Calculated properties

Task: estimate the HSE06-D3(BJ)//r2SCAN+rVV10 result for the reaction SiHCl3(g) → SiCl3* + H* (dissociative adsorption) at neighbouring atoms of two dimers in one row (bare Si and bare Si) on clean Si(001)-(2×1) (2.36 nm² cell) (remark: not checked against measurements).
Answer: adsorption energy before reaction (negative if bound) -0.55 eV

Q: What does HSE06-D3(BJ)//r2SCAN+rVV10 with a ωB97M-V cluster correction give for the etch step (*O)Si(OH)3 + HF(g) → *OH + SiF(OH)3(g) (HF breaking the last Si-O back bond; once the site has reacted with 2 H2O) on amorphous SiO2 surface bearing 4.1 OH per square nanometer (at the Si that starts bonded to O at 1.61, O at 1.61, O at 1.63 and O at 1.65 Å, whose 1.63 Å bond breaks, 1.45 nm² cell) (remark: not checked against measurements; one patch of a glass that a learned potential made; one site of one small amorphous model; the surface is metastable, as it has a lower form)?
A: The reactant adsorption energy (negative if bound) is -0.63 eV, the ΔE (separated reactants → separated products) is 0.31 eV, the energy change on forming the adsorbed products from the separated reactants is -0.75 eV and the E_des of the gaseous product is 1.06 eV.